First-principles data

## layered hexagonal phase of AlN containing lithium at 4.17% and phosphorus at 4.17% of the cation sites, constrained to stay flat, stress-free, one quasi-random Al44Li2P2N48 cell
HSE06 on r2SCAN+rVV10 geometries results
remark: not checked against measurements
valence band offset relative to the wurtzite phase (anion-aligned): 0.51 eV
lowest unoccupied level relative to that of the wurtzite phase, aligned at the anions: -0.30 eV